Calculated properties

According to hybrid DFT (HSE06), AgZn3GaS5 [P1] has a theoretical bandgap energy of 2.86 eV. At the hybrid DFT (HSE06) level, Ba$_{2}$HgSe$_{3}$ [Pnma] shows a theoretical bandgap energy of 1.83 eV. At the hybrid DFT (HSE06) level, Ca$_{4}$ZnO$_{5}$ [I4/m] shows a theoretical bandgap energy of 4.81 eV. According to DFT (r2SCAN), K$_{3}$MnO$_{3}$ [P2$_{1}$/c] has a theoretical bandgap energy of 1.69 eV. According to hybrid DFT (HSE06), Sr$_{5}$NbN$_{5}$ [Pbcm] has a theoretical bandgap energy of 2.08 eV. According to an optimally tuned hybrid with spin-orbit coupling, CaMg$_{2}$Sb$_{2}$ [P-3m1] has a theoretical bandgap energy of 1.39 eV. According to hybrid DFT (HSE06), HgGaSbTe [R3m] (remark: without spin-orbit coupling) has a theoretical bandgap energy of 0.23 eV. According to hybrid DFT (HSE06), Lu$_{2}$UO$_{6}$ [Immm] has a theoretical bandgap energy of 3.01 eV. At the hybrid DFT (HSE06) level, clinoenstatite (MgSiO3) [P21/c] shows a theoretical bandgap energy of 6.75 eV. Measurements on MgSiO3 (enstatite, Pbca) find a band gap of 8.8 eV (300 K, normal-incidence specular reflectance). According to TASK, Rb2TaF7 [Pmmn] has a theoretical bandgap energy of 7.15 eV. According to r2SCAN+U, La$_{5}$Mo$_{2}$O$_{12}$ [C2] has a theoretical bandgap energy of 1.41 eV. According to hybrid DFT (HSE06), Ba$_{2}$MnTe$_{3}$ [Pnma] has a theoretical bandgap energy of 2.09 eV.